Computed values

Calculations on CsSb₂TlZn₂ (#164) with r²SCAN yield a formation enthalpy of -0.29 eV per atom.

Calculations on a neutral Zn self-interstitial (Znᵢ) in N₃ZnZr₄ (#194) (pure-element reservoirs, 48-atom supercell) with PBEsol yield an E_f of -1.15 eV.

Calculations on AgAlZr₂ (#139) with PBEsol yield a lowest ω_opt(Γ) (< 0 if imaginary) of 115.1 cm⁻¹.

With r²SCAN, we obtain for a neutral Ag vacancy (site 1 of 3) in Ag3In (C2/m) (32-atom cell, In-rich) an E_f of 0.55 eV.

Calculations on ZnVAlO4 (Imma) with r²SCAN yield a mean density of states in a window of roughly ±0.4 eV centred on EF of 0.193 states/eV per atom, a spin polarization ratio near the Fermi energy of 100 % and a largest single-site spin moment (m_max) of 1.643 Bohr magnetons.

With HISS, we obtain for Co₃NiPt₄ (#1) a mean density of states in a window of roughly ±0.4 eV centred on EF of 0.263 states/eV per atom, a spin polarization ratio near the Fermi energy of -13.79 % and a largest single-site spin moment (m_max) of 2.367 Bohr magnetons.

Calculations on ordered Ga₀.₅Al₀.₅As₀.₅Sb₀.₅ (#26) with PBEsol yield a volume of 25.8 A^3/atom.

With LDA, we obtain for thallium(I) chloride(001) (#225) (12.7 Å slab) a conduction band minimum below the vacuum level of 3.00 eV.

With r2SCAN+D3(BJ)-ATM, we obtain for a P substitutional on S (PS) in AuCdKS₂ (#13) (on 1 of 12 sublattice sites) a calculated largest gap near EF of 1.657 eV and a calculated highest occupied to lowest unoccupied eigenvalue gap of 0.584 eV.

With r2SCAN+SOC, we obtain for ordered Sc₂Ga₀.₅Al₀.₅N(112̄0) (#187) (6.4 Å slab) a workfunction of 2.90 eV.

With GAM, we obtain for a Hg substitutional on Al (HgAl) in AlCrF₆ (#163) (on 1 of 6 sublattice sites) a net spin magnetic moment per cell of 17 Bohr magnetons and a largest single-site spin moment (m_max) of 2.807 Bohr magnetons.

Calculations on an As substitutional on Te (AsTe) in ordered WSe₁.₅Te₀.₅ (#10) (on 1 of 4 sublattice sites) with LDA (remark: doubtful) yield a net spin magnetic moment per cell of 0.001 Bohr magnetons and a largest single-site spin moment (m_max) of 0.001 Bohr magnetons.

With HSE06, we obtain for a K substitutional on Sr (KSr) in AsPtSr (#109) (on 1 of 10 sublattice sites) (remark: doubtful: it includes the strain energy of another functional's geometry) a substitution energy E_sub of 2.29 eV.

With HSE06, we obtain for the (001) surface of MgCdO2 (Pmmn) (12.8 Å film) a surface energy γ of 1.22 J/m^2.

With r2SCAN+SOC, we obtain for scheelite gadolinium niobate(101) (4.7 Å slab) a largest single-site spin moment (m_max) of 6.726 Bohr magnetons and a largest orbital moment magnitude on any atom of 0.002 Bohr magnetons.

Calculations on the (100) surface of SrZnAsF (P4/nmm) (8.1 Å film) with r²SCAN yield a conduction band minimum below the vacuum level of 2.29 eV.